Compound  System  Method  Remark  Result
Cu substituting for W at the tetragonal WSi2(110)/N-terminated TiN(111) coincidence interface  area per solute 0.71 nm², supercell with 4:9 surface cells, rotation angle 0.2°, in-plane strains in TiN of 1.2% and 0.4%  PBEsol  not checked against measurements; an idealized interface, with no sites tried inside the TiN; the solute relaxes over 1 Å off that site  segregation energy from a substitutional site in bulk WSi2 (negative if bound) (most stable site) -2.10 eV
Sn substituting for W at the (112)[1-10] symmetric tilt grain boundary in C11b WSi2  substituting on the most open W site, one solute atom per 0.82 nm²  r2SCAN  not checked against measurements  segregation energy from a substitutional site in bulk WSi2 (negative if bound) -2.56 eV
Co substituted for W at the coincidence interface of tetragonal WSi2(110) and the Si-terminated 3C-SiC(111) surface  area per solute 0.71 nm², supercell with 4:9 surface cells, rotation angle 0.2°, in-plane strains in SiC of -1.7% and -2.5%  r2SCAN  not checked against measurements; an idealized interface, with no sites tried inside the SiC  segregation energy from a substitutional site in bulk WSi2 (negative if bound) (most stable site) -1.90 eV